Task: estimate the DFT-PBEsol result for cubic Laves phase CaNi₂.
Answer: mean atomic volume 14.7 Å³/atom